DFT results

crystal  system  method  remark  r(Al-H) [Å]  r(Al-C) [Å]  distance from adsorbate Al to the bonded surface Cl atom [Å]  height z (z = 0 at the top heavy atom of the adsorbate-free surface) [Å]
dimerized Si(100) (2×1) with a monolayer of Cl, one on each dimer atom  Al atom (bonded to H and 2 C, and to Cl of the surface) of intact adsorbed AlHMe2, areal coverage of 0.85 per square nanometer  r2SCAN+rVV10  at best metastable, as a reacted form is lower  1.64  1.95  2.53  1.4